[DFT (r2SCAN)] B replacing Si at the (011) twin boundary in C54-phase TiSi2, most stable site, one solute atom per 1.13 nm², with a the shortest axis and c the longest: closest B-Si separation at the solute atom = 2.07 Å, closest B-Ti separation at the solute atom = 2.42 Å, net atomic charge of the B solute (Bader) = -1.16 e, volume of the Voronoi polyhedron around the B solute = 12.7 Å^3
[DFT (r2SCAN)] B substituting for Si at the coincidence interface of C54 TiSi2(001) with Ti-terminated TiN(111), most stable site, one solute atom per 1.38 nm², matched at 7:19 surface cells, rotated by 4.2°, TiN strained by -3.1% and -3.6%, with a the shortest axis and c the longest (remark: an idealized interface, with no sites tried inside the TiN; the host has moments that may be an artifact; the interface was relaxed in a higher electronic state): closest B-Si separation at the solute atom = 2.02 Å, closest B-Ti separation at the solute atom = 2.33 Å, net atomic charge of the B solute (Bader) = -2.23 e, volume of the Voronoi polyhedron around the B solute = 10.3 Å^3
[DFT (r2SCAN)] (114)[1-10] symmetric tilt GB of C11b MoSi2 with an interstitial B solute, site of lowest segregation energy, one solute atom per 0.81 nm²: closest B-Si separation at the solute atom = 1.97 Å, closest B-Mo separation at the solute atom = 2.26 Å, net atomic charge of the B solute (Bader) = -1.65 e, volume of the Voronoi polyhedron around the B solute = 10.3 Å^3